Computed values

(31-43) twin boundary in hexagonal close-packed hafnium | r²SCAN + Landauer transport (remark: this method missed its lab check; may depend on the cell's size) | specific resistance 3.35 fΩ m² | mean electron reflection probability 63.4 % | Landauer conductance per area 0.1896 ×10¹⁵ S/m²
amorphous Al2O3 with 7.2 OH per nm², MoO2Br2 adsorbed on a full inhibitor layer of bis(dimethylamino)dimethylsilane (bound by SiMe2(NMe2)2 + H* → SiC4H12N* + C2H7N; 1.8 per nm²), less one molecule per cell,, 1.11 nm² cell | transition-state theory on rev-vdW-DF2//r²SCAN+rVV10 (remark: not checked against measurements; one patch of a glass that a learned potential made; the slab has a lower form; with estimated vibrations) | Arrhenius activation energy of molecular desorption (400 °C) 1.19 eV | log10 of the rate constant of molecular desorption in s⁻¹ (250 °C) 7.0 | log10 of the rate constant of molecular desorption in s⁻¹ (400 °C) 9.6 | log10 of the rate constant of molecular desorption in s⁻¹ (550 °C) 11.2
interstitial Ru in amorphous Ru₇₀Ta₃₀, atom relaxed after insertion at the largest voids, unweighted mean over sites | r2SCAN (remark: not checked against measurements; a learned potential made the glass; other atoms move most in some hops) | solution energy at the easiest hop's saddle (against bulk Ru) 1.91 eV
CH3CH(CH3)CH3 adsorbed on Al-terminated γ-TiAl(110) | optB88-vdW//rev-vdW-DF2 (remark: the same calculation in rev-vdW-DF2 missed its lab check) | adsorption energy (negative if bound) -0.40 eV | formation energy (against CH4(g) and H2(g)) 1.50 eV
Al at the metal/ceramic-type coincidence boundary joining Ir(111) to the Si-terminated (111) face of 3C-SiC, one impurity atom per 0.77 nm², near-coincidence match of 4:3 surface cells, in-plane rotation 30°, misfit accommodated by straining SiC 1.9% and 1.9% | RPBE (remark: the same calculation in r2SCAN missed its lab check; an idealized interface, with no sites tried inside the SiC; the conductor would break within itself first) | Rice-Wang change in the work of separation per solute atom (negative if embrittling) (solute on the Ir fracture surface) -0.07 eV
beta-Si₃N₄, niobium on the silicon site, total spin moment of 1 μB in the -2 charge state and 0 μB in the -3 charge state | DD-r²SCAN (remark: one charge is never the lowest (negative U)) | mass-weighted displacement ΔQ between the charge states (-2/-3) 5.79 amu^½ Å | largest displacement of an atom between the charge states (-2/-3) 0.78 Å
polar orthorhombic Hf₀.₅Zr₀.₅O₂ (space group 29) with a cation-site Ce fraction of 25%, no applied stress, random alloy modelled by one Hf₁₂Zr₁₂Ce₈O₆₄ SQS, single-domain, axis convention: 1 the longest axis, 3 parallel to P on the fluorite-referenced branch | HSE06 (remark: not checked against measurements; the polar phase is strongly distorted) | elastic constant C11 307 GPa | elastic constant C22 400 GPa | elastic constant C33 398 GPa | elastic constant C23 146 GPa | elastic constant C13 108 GPa | elastic constant C12 132 GPa
Si₃N₄-on-GaN heterostructure with (1-100) substrate orientation, Si atom (bonded to 4 N at 1.73 to 1.84 Å and 1 H at 1.77 Å; 1.0 Å into the amorphous Si3N4 from the interface) in a stack | HSE06 (remark: one small model of the interface) | intrinsic-atomic-orbital (IAO) charge of Si (ground state) 1.40 e
amorphous In-Ga-Zn oxide (In:Ga:Zn = 2:1:1), In atom (neighbours O at 2.05, 2.14, 2.17, 2.32, 2.42 and 2.42 Å; nearest metal Zn at 3.19 Å; 2.65 Å from the defect) at interstitial H (charge +1; as a hydroxyl; nearest metals In at 2.6 Å, In at 2.7 Å, In at 2.7 Å, Zn at 2.8 Å and Ga at 3.2 Å) | HSE06 ΔSCF on r²SCAN geometries (remark: not checked against measurements; a learned potential made the glass; without the cell's charged background, about 0.2 eV higher per unit of positive charge) | core-level In 3d binding-energy shift (relative to its element's mean in the defect-free film) 0.68 eV
amorphous indium gallium zinc oxide with an atomic ratio of In:Ga:Zn = 5:1:6, Zn atom (bonded to 4 O; 2.52 Å from the defect) at an O vacancy (charge +2; the missing O was bonded to 2 In and 2 Zn; nearest metals Zn at 2.3 Å, In at 2.4 Å, Zn at 2.5 Å, In at 2.6 Å and Zn at 3.0 Å) | HSE06 on r²SCAN geometries (remark: such values missed their lab check; a learned potential made the glass) | quadrupole coupling C_Q of ⁶⁷Zn 27.8 MHz
reaction RuCl₄* + AlCl₂* → AlCl₃* + RuCl₃* on the Al-terminated RuAl(100) surface | harmonic transition-state theory on r²SCAN+rVV10//rev-vdW-DF2 (remark: the same calculation in rev-vdW-DF2 missed its lab check on barriers; a bond is so stretched that an adsorbate may be little more than its pieces; the saddle is only one stage's, and another may be higher; DFT didn't follow the whole path) | log10 of the backward rate constant in s⁻¹ (300 °C, per site at unit coverages) 2.5
pristine Co(0001), ordered monolayer of the carboxylic acid C5H10O2 (R-COOH → RCOO* + ½ H2, R = butyl), 1-molecule cell, 3.81 molecules/nm² | BEEF-vdW on rev-vdW-DF2 geometries (remark: this kind of calculation missed its lab check; such changes were mostly too negative) | change in work function on coating -1.24 eV
solution reaction HF + Sn(OH)₃(OSi(OH)₃) → Si(OH)₄ + SnF(OH)₃ (solvent: water), 1 M undissociated species in pure water, implicit solvent only | DLPNO-CCSD(T)/CBS//B3LYP-D4 plus ωB97M-V/SMD solvation (remark: checked against only a few measurements; the continuum hydrates HF too weakly) | Gibbs energy of reaction at 25 °C -26.1 kJ/mol
gas-phase electron-impact dissociative ionization e + HOCH₂CH₂OH → CH₂OH⁺ + CH₂OH + 2e, parent molecule: ethylene glycol | B2GP-PLYP-D3(BJ)//ωB97X-D3(BJ) (remark: this method's mean absolute error is over its lab check's limit) | thermochemical threshold energy at 0 K 11.00 eV
Hf(NH3)CpCl adsorbed on Hf/N-terminated HfN(100) | rev-vdW-DF2 (remark: this method missed its lab check; the program warned about an electronic state) | formation energy (against Hf(s), CH4(g), HCl(g), NH3(g) and H2(g)) 1.52 eV
the reactant complex of the gas-phase reaction MoO2Br2 + Si(NH2)4 → MoO(OSi(NH2)3)(NH2)Br2, singlet; second reactant: a molecular model of an amino group; surface modeled: silicon nitride | r²SCAN-D4//ωB97X-D3(BJ) (remark: not checked against measurements) | enthalpy at 298 K relative to the separated reactants -92.7 kJ/mol